Calculated properties

HISS run on interstitial oxygen in amorphous indium gallium zinc oxide (In:Ga:Zn = 2:1:1), at a site where it rests at charge 0 as a peroxide ion, with O bonded to Zn at 2.09 Å, Zn at 2.13 Å, In at 2.36 Å, and O bonded to Ga at 1.95 Å, Zn at 2.08 Å, In at 2.36 Å (remark: a learned potential made the glass; not checked against measurements, and a related check on crystals missed; one site in one model; includes a lasting rearrangement of the glass) finished: (0/2−) CTL below the CBM = 1.38 eV, (0/2−) CTL above the VBM = 1.98 eV
HSE06 on r2SCAN geometries run on amorphous In-Ga-Zn-O (In:Ga:Zn = 10:1:1), O atom (bonded to 2 In and 1 Ga; 2.98 Å from the defect) at an O vacancy holding one H (charge -1; as H on metal; the missing O was bonded to 3 In; nearest metals In at 2.1 Å, In at 2.1 Å, In at 3.1 Å, In at 3.6 Å and Ga at 3.7 Å) (remark: such values missed their lab check; a learned potential made the glass; it may ionize in a larger cell; metals trap two of the electrons, and in HSE06 such forms are almost never as stable as charge +1; includes a lasting rearrangement of the glass) finished: ¹⁷O C_Q = 4.89 MHz
r²SCAN run on Al segregated at the Σ3 (112)[1-10] symmetric tilt grain boundary in fcc Ir, solute on the roomiest Ir site, 0.72 nm² of boundary per solute atom (remark: this method missed its lab check) finished: ΔE_seg (bulk Ir substitutional reference, negative = exothermic segregation) = 0.11 eV
r²SCAN run on glassy InGaZnO4, O atom (bonded to 1 In, 1 Ga and 1 Zn; 3.51 Å from the defect) at an O vacancy (charge 0; the missing O was bonded to 1 In, 1 Ga and 1 Zn; nearest metals In at 1.6 Å, Ga at 1.6 Å, Zn at 2.7 Å, Zn at 3.1 Å and Ga at 3.4 Å) (remark: such values missed their lab check; a learned potential made the glass) finished: ¹⁷O C_Q = 5.44 MHz, ηQ = 0.43